Calculated properties

Cr7Mn in R-3m by r2SCAN -> average QTAIM charge of Cr 0.02 e, average QTAIM charge of Mn -0.11 e